Simulation summary

In_{Si} in tetragonal niobium nickel silicide NbNiSi in P4/nmm, No. 129 (1 of 8 replaced) was studied in HSE06 hybrid DFT, where its average DOS within approximately ±0.4 eV of the Fermi level equals 0.570 states/eV per atom. Within DFT-LDA, alpha-Ta2C in P-3m1 is found to have an average DOS within approximately ±0.4 eV of the Fermi level of 0.300 states/eV per atom.